DFT results

Q: What does PET-OMAD-S+D3(BJ) (machine-learned potential) give for tetragonal AgH4WNSe4 [I-4]?
A: The volume is 16.4 A^3/atom.

Task: estimate the OFR2 result for trigonal TiMo2Si2C5 [P3m1].
Answer: volume 11.8 A^3/atom